DFT results

## gaseous SiH3N(CH3)2
ωB97X-D3(BJ) results
molecular dipole moment: 1.06 D

## Na + W system (two neutral atoms in free space), lowest electronic state found, positive if the W end is positive
scalar-relativistic r2SCAN results
dipole moment μ at an interatomic distance of 2 Å: -3.12 D
dipole moment μ at an interatomic distance of 2.2 Å: -3.25 D
dipole moment μ at an interatomic distance of 2.4 Å: -3.49 D
dipole moment μ at an interatomic distance of 2.6 Å: -3.72 D

## gaseous Zn(CH3CH)(C2H5)
ωB97X-D3(BJ) results
molecular dipole moment: 0.43 D

## gaseous Rh(allyl)(CO), name: (allyl)(carbonyl)rhodium
ωB97M-V without VV10//ωB97X-D3(BJ) results
molecular dipole moment: 1.85 D

## Mn + Rh system (two neutral atoms in free space), lowest electronic state found, positive if the Rh end is positive
scalar-relativistic r2SCAN results
dipole moment μ at an interatomic distance of 2 Å: -0.55 D

## gaseous YCp2(OtBu)
PBE0-D3(BJ) results
dipole moment μ: 0.05 D
highest occupied molecular orbital eigenvalue, ε_HOMO: -6.20 eV
computed HOMO/LUMO gap, ΔEH-L: 4.99 eV
ZPVE: 767.1 kJ mol⁻¹
absolute entropy at 298 K (standard state): 573 J/(mol K)
harmonic wavenumber of the strongest infrared band: 792 cm-1

## gaseous Ga2(NHtBu)2H4, from the crystal with space group Pccn, 4 formula units per primitive cell
rev-vdW-DF2 results
molecular dipole moment: 0.00 D
mean Ga–N bond distance: 2.033 angstrom

## gaseous MoH(OSiH2OSiH2OH)(MeCp)(CO)(NO)
ωB97X-D3(BJ) results
molecular dipole moment: 4.49 D

## Be + Ti system (two neutral atoms in free space), lowest electronic state found, positive if the Ti end is positive
scalar-relativistic r2SCAN results
dipole moment μ at an interatomic distance of 0.3 Å: 2.01 D
dipole moment μ at an interatomic distance of 0.35 Å: 1.91 D
dipole moment μ at an interatomic distance of 0.4 Å: 1.88 D
dipole moment μ at an interatomic distance of 0.45 Å: 1.91 D
dipole moment μ at an interatomic distance of 0.5 Å: 2.01 D
dipole moment μ at an interatomic distance of 0.6 Å: 2.52 D

## gaseous Mn(CO)3, name: tricarbonylmanganese
ωB97M-V without VV10//ωB97X-D3(BJ) results
molecular dipole moment: 0.08 D

## gaseous BCpCl2
PBE0-D3(BJ) results
dipole moment μ: 1.40 D
highest occupied molecular orbital eigenvalue, ε_HOMO: -6.75 eV
computed HOMO/LUMO gap, ΔEH-L: 5.21 eV
ZPVE: 236.7 kJ mol⁻¹
absolute entropy at 298 K (standard state): 372 J/(mol K)
harmonic wavenumber of the strongest infrared band: 768 cm-1

## gaseous Ru(OH)ClF4
ωB97X-D3(BJ) results
remark: spin-contaminated
molecular dipole moment: 3.08 D

## Cd + Xe system (two neutral atoms in free space), lowest electronic state found, positive if the Xe end is positive
scalar-relativistic r2SCAN results
dipole moment μ at an interatomic distance of 1.4 Å: 4.37 D
dipole moment μ at an interatomic distance of 1.5 Å: 4.56 D
dipole moment μ at an interatomic distance of 1.6 Å: 4.70 D
dipole moment μ at an interatomic distance of 1.8 Å: 4.83 D
dipole moment μ at an interatomic distance of 2 Å: 4.66 D
dipole moment μ at an interatomic distance of 2.2 Å: 4.23 D

## gaseous BaEt2
PBE0-D3(BJ) results
dipole moment μ: 5.54 D
highest occupied molecular orbital eigenvalue, ε_HOMO: -4.56 eV
computed HOMO/LUMO gap, ΔEH-L: 3.42 eV
ZPVE: 321.1 kJ mol⁻¹
absolute entropy at 298 K (standard state): 407 J/(mol K)
harmonic wavenumber of the strongest infrared band: 2764 cm-1

## gaseous IrClBr2, name: dibromochloroiridium
ωB97M-V without VV10//ωB97X-D3(BJ) results
molecular dipole moment: 0.74 D

## gaseous NCl3, name: nitrogen trichloride
ωB97M-V without VV10//ωB97X-D3(BJ) results
molecular dipole moment: 0.41 D
electronic contribution to the mean static polarizability: 8.39 Å3

## gaseous Sn(SH)2, name: bis(sulfanyl)tin
ωB97M-V without VV10//ωB97X-D3(BJ) results
molecular dipole moment: 2.78 D

## gaseous AlEt3(C2H4)
PBE0-D3(BJ) results
dipole moment μ: 2.08 D
highest occupied molecular orbital eigenvalue, ε_HOMO: -6.62 eV
computed HOMO/LUMO gap, ΔEH-L: 5.52 eV
ZPVE: 648.6 kJ mol⁻¹
absolute entropy at 298 K (standard state): 510 J/(mol K)
harmonic wavenumber of the strongest infrared band: 659 cm-1

## gaseous Y2(C5H4Me)4(OiPr)2, from the crystal with space group P21/c, 2 formula units per primitive cell
rev-vdW-DF2 results
molecular dipole moment: 0.00 D
mean Y–O bond distance: 2.255 angstrom
mean Y–C bond distance: 2.675 angstrom
mean bridged Y-Y distance: 3.538 Å

## gaseous HfH(CH3)2Cp
ωB97X-D3(BJ) results
molecular dipole moment: 1.84 D

## Xe + Pb system (two neutral atoms in free space), lowest electronic state found, positive if the Pb end is positive
scalar-relativistic r2SCAN results
dipole moment μ at an interatomic distance of 0.9 Å: 1.31 D
dipole moment μ at an interatomic distance of 1 Å: -1.19 D
dipole moment μ at an interatomic distance of 1.1 Å: -2.29 D
dipole moment μ at an interatomic distance of 1.2 Å: -2.88 D
dipole moment μ at an interatomic distance of 1.3 Å: -3.26 D
dipole moment μ at an interatomic distance of 1.4 Å: -3.54 D

## gaseous TiI
PBE0-D3(BJ) results
dipole moment μ: 4.57 D
highest occupied molecular orbital eigenvalue, ε_HOMO: -5.24 eV
computed HOMO/LUMO gap, ΔEH-L: 2.99 eV
ZPVE: 1.5 kJ mol⁻¹
absolute entropy at 298 K (standard state): 270 J/(mol K)
harmonic wavenumber of the strongest infrared band: 254 cm-1

## gaseous MoO2(SiBrCl2)Br
ωB97X-D3(BJ) results
remark: a species has a lower, rearranged form
molecular dipole moment: 1.34 D

## Na + Sn system (two neutral atoms in free space), lowest electronic state found, positive if the Sn end is positive
scalar-relativistic r2SCAN results
dipole moment μ at an interatomic distance of 0.25 Å: -2.13 D
dipole moment μ at an interatomic distance of 0.3 Å: 1.27 D
dipole moment μ at an interatomic distance of 0.35 Å: -0.27 D
dipole moment μ at an interatomic distance of 0.4 Å: 0.02 D
dipole moment μ at an interatomic distance of 0.45 Å: 0.52 D
dipole moment μ at an interatomic distance of 0.5 Å: 1.26 D